Calculated properties

Calculations on Mg3BN3 in P4/mmm with the study of doping limits (r2SCAN, against HSE06's band edges) yield a n-type doping limit below the conduction-band bottom of -0.79 eV and a p-type doping limit above the valence-band top of 0.09 eV.
Calculations on Ce1 Cu2 O4 Sr1 in #15 with the study of doping limits (r2SCAN, against HSE06's band edges) yield a n-type doping limit below the conduction-band bottom of 0.87 eV.
Calculations on As6 Be4 Ca3 Zn2 in #12 with the study of doping limits (r2SCAN+rVV10, against HSE06's band edges) yield a n-type doping limit below the conduction-band bottom of 0.24 eV and a p-type doping limit above the valence-band top of -1.11 eV.
Calculations on Al1 Ga1 Te4 Tl2 in #121 with the study of doping limits (r2SCAN+rVV10, against HSE06's band edges) yield a n-type doping limit below the conduction-band bottom of -0.31 eV.
Calculations on chalcopyrite LiGaTe2 with the study of doping limits (r2SCAN+rVV10, against HSE06's band edges) yield a n-type doping limit below the conduction-band bottom of 0.89 eV.
With the study of doping limits (r2SCAN+rVV10, against HSE06's band edges), we obtain for MgAu2I4 in I41/a a n-type doping limit below the conduction-band bottom of 2.01 eV.
Calculations on BaSiAs2 in C2/m with the study of doping limits (r2SCAN, against HSE06's band edges) yield a n-type doping limit below the conduction-band bottom of 0.33 eV.
Calculations on Mg1 O6 Sr2 Te1 in #12 with the study of doping limits (r2SCAN, against HSE06's band edges) yield a n-type doping limit below the conduction-band bottom of 0.63 eV.
Calculations on Cs2 O3 Zn2 in #12 with the study of doping limits (r2SCAN, against HSE06's band edges) yield a n-type doping limit below the conduction-band bottom of -0.04 eV and a p-type doping limit above the valence-band top of 0.41 eV.
Calculations on Ag2 Ba1 Se4 Si1 in #121 with the study of doping limits (r2SCAN, against HSE06's band edges) yield a n-type doping limit below the conduction-band bottom of 0.87 eV.
With the study of doping limits (r2SCAN, against HSE06's band edges), we obtain for Ag2 Cd1 S4 Si1 in #121 a n-type doping limit below the conduction-band bottom of 0.88 eV and a p-type doping limit above the valence-band top of 0.31 eV.